Calculated properties

We ran r2SCAN meta-GGA on La$_2$Cu$_6$P$_3$ (space group P31m, trigonal) and found that its lattice parameter a is 7.223 Å and its cell parameter along the c axis is 3.997 Å. When HfTiCu$_2$Ge$_4$ (space group P4mm, tetragonal) is calculated with AM05, the near-Fermi-level density of states (DOS, window half-width ≈ 0.4 eV) is 0.409 states/eV per atom.